Ti2Mo2Ru in I4/mmm, (112) surface
functional: r2SCAN meta-GGA
E_surf: 2.97 J/m^2

monoclinic CaSi2O5
functional: r2SCAN meta-GGA
shear elastic modulus: 77 GPa
elastic modulus: 201 GPa

cubic Ti2LaRaO6 in Pm-3m, No. 221
functional: r2SCAN+rVV10
crystal density: 7.33 g/cm³
cohesive energy per atom: 6.79 eV per atom
Fermi-level density of states: 0.281 per eV per atom

monoclinic Ru8Sr3O18 in C2/m, No. 12
functional: r2SCAN meta-GGA
enthalpy of formation: -1.53 eV per atom

triclinic Cu3Gd11CeSrO24 in P1, No. 1
functional: HSE06 hybrid DFT
theoretical E_gap: 2.36 eV

rhombohedral calcium arsenate in R-3c, No. 167
functional: r2SCAN meta-GGA
enthalpy of formation: -2.46 eV per atom
experiment: Ca3(AsO4)2 (R3c): formation enthalpy = -3330.5 kJ/mol (298 K)

triclinic V3MgO6 in P1, No. 1
functional: r2SCAN+U+rVV10
shear elastic modulus: 81 GPa
elastic modulus: 206 GPa

orthorhombic Ag7Po6 in Pmm2, No. 25
functional: r2SCAN meta-GGA
net magnetic moment μ: 0.00 μB per atom

triclinic BeGdBO4 in P1, No. 1
functional: r2SCAN meta-GGA
crystal density: 5.93 g/cm³
decomposition energy (negative if stable): 69 meV per atom
cohesive energy per atom: 6.77 eV per atom

rhombohedral Ir3RhBiPb3O14 in R-3m, No. 166
functional: r2SCAN meta-GGA
shear elastic modulus: 100 GPa
elastic modulus: 251 GPa

orthorhombic GaTlSiSe4 in I222, No. 23
functional: r2SCAN+rVV10
enthalpy of formation: -0.62 eV per atom

LiNbO3-type ZnPbO3 (01-12)
functional: r2SCAN meta-GGA
remark: may be polar
E_surf: 1.25 J/m^2